Calculated properties

At the DFT-r2SCAN level, LaNiZn in P-62m shows a D(E<sub>F</sub>) of 0.70 per eV per atom.
At the DFT-r2SCAN level, Y<sub>8</sub>P<sub>3</sub>S<sub>4</sub> in C2/m shows a D(E<sub>F</sub>) of 0.36 per eV per atom.
According to DFT-r2SCAN, Hf<sub>4</sub>AgIn<sub>5</sub> in P4/mmm has a D(E<sub>F</sub>) of 0.50 per eV per atom.
According to DFT-r2SCAN, Sc4Pd2InGa in R-3m has a D(E<sub>F</sub>) of 0.63 per eV per atom.
At the DFT-r2SCAN level, TaNb5Ru6 in Immm shows a D(E<sub>F</sub>) of 0.62 per eV per atom.
At the DFT-r2SCAN level, SrAu in P2<sub>1</sub>/m shows a D(E<sub>F</sub>) of 0.49 per eV per atom.
At the DFT-r2SCAN level, Y<sub>7</sub>PS<sub>5</sub> in C2/m shows a D(E<sub>F</sub>) of 0.45 per eV per atom.
At the DFT-r2SCAN level, CrMnAs<sub>2</sub> in Pmma shows a D(E<sub>F</sub>) of 0.36 per eV per atom.
At the DFT-r2SCAN level, Sr<sub>2</sub>Ag<sub>4</sub>SnGe<sub>3</sub> in P-4m2 shows a D(E<sub>F</sub>) of 0.39 per eV per atom.
At the r2SCAN+U level, Ag<sub>2</sub>MnO<sub>2</sub>(PO<sub>4</sub>) in C2/m shows a D(E<sub>F</sub>) of 0.19 per eV per atom.
According to DFT-r2SCAN, AuCdSb in F-43m has a D(E<sub>F</sub>) of 0.24 per eV per atom.
At the DFT-r2SCAN level, Pt<sub>5</sub>Cu<sub>4</sub>Ga in P4/mmm shows a D(E<sub>F</sub>) of 0.47 per eV per atom.